Computed values

Q: What does r2SCAN+rVV10 give for ZnGeTeO6 (space group P312)?
A: The crystal density is 6.26 g/cm3, the ΔE vs. competing phases is 12 meV/atom and the cohesive energy of the solid is 4.32 eV per atom.

Task: estimate the DFT (r2SCAN) result for thallium bismuth oxide (TlBiO3) (space group R-3).
Answer: crystal density 7.94 g/cm3, ΔE vs. competing phases 138 meV/atom and cohesive energy of the solid 3.47 eV per atom

Task: estimate the hybrid DFT (HSE06) result for cesium chromium tungsten oxide (Cs24Cr7WO28) (space group P1).
Answer: calculated band gap Eg 2.4 eV

Task: estimate the a search for surface states (r2SCAN+rVV10) result for barium lanthanum silver telluride (BaLaAgTe3) (space group Pnma) (remark: may differ on a face or cut of like energy).
Answer: calculated extension of empty surface states into the gap from the conduction band edge 0.00 eV, calculated in-gap extent of occupied surface states above the bulk VBM 0.31 eV and calculated total extent of surface states into the band gap 0.31 eV